Calculated properties

Formula  System  Functional  Remark  Result
splitting of surface-bound NbBr into adsorbed niobium and bromine atoms on Si-terminated NbSi2(10-12)  -  harmonic transition-state theory on r²SCAN+rVV10//rev-vdW-DF2  the same calculation in rev-vdW-DF2 missed its lab check on barriers; the surface itself rearranges  log10 of the reverse rate constant in s⁻¹ at 300 °C, per site at unit coverages 8.0
Si(001)-(2×1) with SB steps having rebonded edges and H passivation away from the reaction site  reaction SiH4(g) → SiH3* + H* (dissociative adsorption; SiH3 goes to the Ge atom and H to the Si atom) at two neighbouring rebonded atoms at a step's foot (bare Si and bare Ge), surface cell area 4.73 nm²  HSE06-D3(BJ)//r²SCAN+rVV10  r2SCAN+rVV10 missed its lab check on barriers  Ea (relative to the adsorbed state) 0.15 eV; transition state energy with respect to the isolated reactants -0.30 eV; reverse barrier 2.12 eV
bare Mo(110) versus amorphous HfO2 with 6.7 OH per nm²  initial uptake of MoO2Cl2 after the inhibitor butanal (100 Pa; a layer with a one-molecule gap in each cell wherever it stays), precursor at 10 Pa  transition-state theory on rev-vdW-DF2//r²SCAN+rVV10 (no better than guessing on published processes)  this method missed its lab check on sticking probabilities; first steps on ideal surfaces, not a film's selectivity; one patch of a glass that a learned potential made; this approach missed its lab check on selectivity; uptake on HfO2 is rough; uptake on Mo(110) is rough  log10 of the Mo(110)/HfO2 uptake rate ratio at 250 °C 0.0; log10 of the Mo(110)/HfO2 uptake rate ratio at 400 °C 0.1
InGaZnO4 quenched into the amorphous state at 270 K ps⁻¹  Zn atom (bonded to 4 O; 2.62 Å from the defect) at interstitial H (charge +1; as a hydroxyl; nearest metals Zn at 2.6 Å, Zn at 2.6 Å, Zn at 2.7 Å, In at 2.9 Å and Ga at 3.1 Å)  DFT-r2SCAN  not checked against measurements; a learned potential made the glass; without the cell's charged background, about 0.2 eV higher per unit of positive charge; with the core hole its sign may differ  Zn 1s BE shift (initial state only) vs. mean Zn BE of the defect-free film 0.50 eV; initial-state Zn 1s core-level binding energy shift relative to the same atom in the defect-free structure 0.15 eV